Simulation summary

the reaction NiCp(NO)* → Ni(cyclo[CCHCHCHCH])(NO)* + H* on Ni-terminated δ-Ni2Si(100) (axes b < a < c) precovered with 3.8 Cl per nm² (1.05 nm² cell) was studied in r²SCAN+rVV10//rev-vdW-DF2 (remark: the same calculation in rev-vdW-DF2 missed its lab check on clean surfaces' barriers; the layer rearranges into a higher form than its reference, and a lower one may exist; an adsorbate's ring lies on the surface, and has nearly left its metal; no saddle was found on the path), where its Ea along the proposed path (from the adsorbed reactant) equals 1.48 eV.
Within HISS, interstitial hydrogen near the interface between amorphous SiO2 and monolayer MoS2 (host a-SiO2, depth from interface 2: 5.1 Å, bonded neighbors: 1 O at q = +1, 1 Si at q = -1) (remark: one site in one model; one charge is only metastable; its depth differs with its charge; the same calculation in HSE06 missed its lab check) is found to have a CTL (+1/0) referenced to the VBM of single-layer MoS2 of 2.55 eV.
Within r2SCAN meta-GGA, a defect pair of Ta replacing Hf and a H interstitial defect in ordered Hf0.5Zr0.5O2 (space group Pc) (spin state with total moment 1 μB for defect charge -1 and 0 μB for defect charge -2, metastable form of the defect at charge -1) (remark: the host also self-traps holes; such energies were too low in their lab check) is found to have a vertical photoluminescence energy for hole capture at charge -2 of 2.82 eV.
Within HSE06 hybrid DFT, interstitial N next to interstitial N in wurtzite AlN (space group P63mc) (charge +1, spin 1/2, about C1 symmetry, nucleus: N with 1 N at 1.40 Å and 3 Al at 1.88 to 1.93 Å, 1.4 Å from the atom with the most spin) is found to have a principal component of A(¹⁴N) with the smallest absolute value of -3.32 MHz, a nitrogen-14 hyperfine interaction tensor eigenvalue with the middle absolute value of -3.58 MHz, a principal ¹⁴N hyperfine coupling constant of largest magnitude of 7.21 MHz and a core-polarization contribution to the ¹⁴N isotropic hyperfine coupling constant of -2.70 MHz.
Within DD-PBE0, interstitial H in amorphous In-Si-Zn oxide (In:Si:Zn = 3:1:2) (remark: a learned potential made the glass; not checked against measurements; in r2SCAN it would probably ionise first at some sites) is found to have a std. dev. of the lowest single-hop energy barrier over sites, H migration among metal sites, charge state -1 of 0.47 eV.
Within one-shot HSE06 on r²SCAN+rVV10 orbitals and geometries, an isolated slab with 6 metal-atom layers built from bulk ferroelectric Pca21 ZrO2 in the (001) orientation (P along c, 1×2 supercell, 2 × (OH⁻ on the P+ face, H⁺ on the P− face), 1 Nb_Zr and 1 N_O per 53 Å² cell, dopants in the surface cation layer of the P+ face) (remark: the same calculation in r2SCAN+rVV10 missed its lab check; includes a lasting rearrangement of the host) is found to have a segregation energy relative to the film centre, negative if favourable of -1.155 eV per Nb.
Within DD-RSH-CAM, C replacing Cd in ordered Mg0.75Cd0.25Te (space group P-43m) (ordered phase of the alloy) (remark: spin-orbit coupling matters here, and is left out) is found to have a transition level ε(2+/1+) measured from the VBM of 0.89 eV, a transition level ε(2+/1+) measured down from the CBM of 2.46 eV, a transition level ε(1+/0) measured from the VBM of 1.29 eV, a transition level ε(1+/0) measured down from the CBM of 2.07 eV, a transition level ε(0/1−) measured from the VBM of 2.41 eV and a transition level ε(0/1−) measured down from the CBM of 0.94 eV.
An O atom (bonded to 1 In, 1 Ga and 1 Zn; 2.68 Å from the defect) at interstitial H (charge +1; as a hydroxyl; nearest metals Zn at 2.3 Å, Ga at 2.5 Å, Ga at 2.6 Å, In at 2.6 Å and In at 2.9 Å) in a-InGaZnO (In:Ga:Zn = 2:1:3) was studied in LAK on r²SCAN geometries (remark: such values missed their lab check; a learned potential made the glass), where its ¹⁷O C_Q equals 3.80 MHz.